wurtzite AlN doped with 16.7% La on the cation sites, (0001) film, -3% biaxial strain, one Al40La8N48 SQS by r²SCAN (remark: not checked against measurements) → κ⊥ (static, perpendicular to c, fixed strain) 10.88, ε∥(0) for E ∥ c at fixed strain 13.09
Al-substituted wurtzite Zn0.67Mg0.33O (cation-site fraction 12.5%) with compensating cation vacancies (cation-site fraction 6.25%), no applied stress, one SQS realization with cell contents Zn23Mg16Al6O48 by LDA (remark: not checked against measurements) → κ⊥ (static, perpendicular to c, fixed strain) 7.28, ε∥(0) for E ∥ c at fixed strain 8.90